crystal; symmetry; system; functional; result
PtNO2F6; Cmmm; at 3 GPa; LDA; "density of states within about 0.2 eV of the Fermi level 0.716 states/eV per atom; spin polarisation near the Fermi level -49.52 %; largest spin moment on one atom 0.420 μB"
tetragonal Ta2Ti2GeSi; P4mm; -; HSEsol; density of states within about 0.2 eV of the Fermi level 0.405 states/eV per atom